According to r²SCAN+rVV10//rev-vdW-DF2, the Langmuir–Hinshelwood step from Ir(acac)3* and O* to Ir(CH3C(O)CHC(CH2)O)(acac)2* and OH* on Ir(100) (acac: acetylacetonate) (remark: the same calculation in rev-vdW-DF2 missed its lab check; the barrier may be too low, as DFT didn't follow the whole path) has an activation barrier from the separately adsorbed reactants of 0.79 eV.

According to optB88-vdW//rev-vdW-DF2, the reaction N2H4* + O* → NH2NH* + OH* on Ru(0001) precovered with 5.9 O per nm² (1.02 nm² cell) (remark: the same calculation in rev-vdW-DF2 missed its lab check on clean surfaces' barriers) has an activation barrier from the separately adsorbed reactants of 0.41 eV.